[r²SCAN+rVV10 on rescaled rev-vdW-DF2 geometries] subsurface interstitial O under the Ru/Si-terminated CsCl-type RuSi(110) surface, 1.4 O atoms/nm², most stable site 2.15 to 4.3 Å deep (remark: the same calculation in rev-vdW-DF2 missed its lab check on pure metals): reaction energy for H2O(g) → O(absorbed) + H2(g) (negative if exothermic) = 3.72 eV, energy relative to the adsorbed state O* = 3.99 eV